TaMo3 (space group Fm-3m)
functional: EAM (force field)
bulk modulus B: 257 GPa

Ta9S8 (space group P1)
functional: PET-OMat-S (machine-learned potential)
bulk modulus B: 126 GPa

Cs2TlAs (space group Amm2)
functional: SevenNet-0 (machine-learned potential)
remark: doubtful: it relaxed to a cell whose proportions differ from the given one's by over 8%
bulk modulus B: 10 GPa

LiTiRhPb (space group F-43m)
functional: optB88-vdW
bulk modulus B: 111 GPa

SrPbW2O8 (space group I-4)
functional: PET-MAD-S 1.6 (machine-learned potential)
bulk modulus B: 74 GPa

Mn2CoSn3 (space group Cmmm)
functional: PET-OMat-S (machine-learned potential)
bulk modulus B: 79 GPa

Co2PtAl4 (space group Imm2)
functional: r²SCAN
bulk modulus B: 158 GPa

Li2NbO3 (space group Immm)
functional: MACE-MPA-0 (machine-learned potential)
bulk modulus B: 139 GPa

NiHf (space group Pm-3m), on the lattice of NiTi
functional: PBEsol
bulk modulus B: 318 GPa

wurtzite mercury telluride (space group P6_3mc)
functional: r²SCAN
bulk modulus B: 40 GPa
experiment: HgTe (4-coordinated): bulk modulus = 42.3 GPa

Ba3ScTi2O9 (space group P-3m1)
functional: MACE-MPA-0 (machine-learned potential)
bulk modulus B: 138 GPa

Nb6MnIn (space group Pm-3)
functional: PBEsol
bulk modulus B: 189 GPa